DFT results

(100)-oriented SrSn2Te3 surface (space group Immm), 9.1 Å film | DFT (r2SCAN) | CBM depth below vacuum: 3.10 eV